Simulation summary

When K3Y2PuO6 (C2/m) is calculated with r2SCAN, the formation energy is -2.91 eV per atom.
When Y3Au4In7 (C2/m) is calculated with r2SCAN, the formation energy is -0.60 eV per atom.
We ran r2SCAN+rVV10 on RbNaLiP (R3m) and found that its formation energy is -0.48 eV per atom.
We ran r2SCAN on TaMo3 (Immm) and found that its formation energy is -0.13 eV per atom.
We ran r2SCAN on Pd₄Sc₂LuSi₄ (Immm) and found that its formation energy is -0.98 eV per atom.
We ran r2SCAN on Ca3Y3Pd4 (Amm2) and found that its formation energy is -0.67 eV per atom.
When WAgSbO₆ (P3̄1c) is calculated with r2SCAN, the formation energy is -1.56 eV per atom.
When In₄Rh₂LaCa (Amm2) is calculated with r2SCAN, the formation energy is -0.71 eV per atom.